[r²SCAN+rVV10] Fe(OH)F (P-3m1): formation energy = -1.57 eV/atom
[r²SCAN] K3Bi2O2F5 (I4/mmm): formation energy = -2.42 eV/atom
[r²SCAN] Ni2ZrS4 (I41/a): formation energy = -0.99 eV/atom
[r²SCAN+rVV10] V2OTe2 (I4/mmm): formation energy = -1.25 eV/atom
[r²SCAN] TiCrP (Pnma), spin polarisation off: formation energy = -0.88 eV/atom
[r²SCAN+D4] YNbN2I2 (P2/c): formation energy = -1.41 eV/atom
[r²SCAN] Li4Ni2Ga2Ge (P3m1): formation energy = -0.33 eV/atom
[r²SCAN] BaCd2P2 (P-3m1): formation energy = -0.76 eV/atom